Computed values

Formula  Symmetry  Case  Functional  Remark  Energy of substitution [eV]
Ga3Al2BAs6  P1  Si-for-Al substitution (site 1 of 2), site fraction 1/4  PBEsol  -  1.39
CsLa2CuSe4  Cmcm  Sb-for-Se substitution (next to 1 Cu), site fraction 1/16  r²SCAN  -  3.16
NiO2  -  S substituting for O in a sheet, 1 in 24  HSE06  doubtful: it includes the strain energy of another functional's geometry  0.98
CaAl2Te4  Cccm  Se-for-Te substitution (site 2 of 2), site fraction 1/16  SevenNet-l3i5 (machine-learned potential)  -  -0.66
La3MnGaSe7  P63  Te-for-Se substitution (site 2 of 3), site fraction 1/28  r²SCAN+rVV10  not the ground state; doubtful: it includes the strain energy of another functional's geometry  0.86
L10 AuCu  -  Sb-for-Cu substitution, site fraction 1/16  PBEsol  -  0.85
La5AgSn2  I4/mmm  Li-for-Ag substitution, site fraction 1/4  MACE-MPA-0 (machine-learned potential)  -  0.13
Sn3Si3N8  C2  Ga-for-Si substitution (site 2 of 2), site fraction 1/6  r²SCAN  -  2.24
CZTS (Cu2ZnSnS4)  I-42m  O-for-S substitution, site fraction 1/16  PBEsol  -  -0.48
Mg2Rh6C  Fm-3m  Ge-for-C substitution, site fraction 1/4  AM05  doubtful: it includes the strain energy of another functional's geometry  2.06
ditantalum silicide (Ta2Si)  I4/mcm  Nb-for-Si substitution, site fraction 1/8  r²SCAN+SOC  -  4.19
C15 TaCo2  -  La-for-Ta substitution, site fraction 1/8  PBEsol  -  1.84